{"formula": "GeSb4S7", "sg": "P-3m1", "xc": "r2SCAN+rVV10", "mean atomic volume [A^3/atom]": 23.6}
{"formula": "BaMn4Cl12", "sg": "Im-3", "xc": "r2SCAN+U+rVV10", "mean atomic volume [A^3/atom]": 24.0}
{"formula": "AgZn2InTe4", "sg": "I-4", "xc": "DFT (r2SCAN)", "mean atomic volume [A^3/atom]": 31.1}
{"formula": "Zr3AlC2 MAX phase", "xc": "r2SCAN+rVV10", "mean atomic volume [A^3/atom]": 15.9}
{"formula": "PbZrO4", "sg": "I4_1/a", "xc": "HSEsol", "mean atomic volume [A^3/atom]": 11.7}
{"formula": "Cs2SmF5", "sg": "Pnma", "xc": "r2SCAN+rVV10", "mean atomic volume [A^3/atom]": 20.3}
{"formula": "Y6Cu11O24", "sg": "P-1", "xc": "r2SCAN+U", "mean atomic volume [A^3/atom]": 11.1}
{"formula": "Heusler MgPd2Sb", "xc": "DFT-PBEsol", "mean atomic volume [A^3/atom]": 16.8}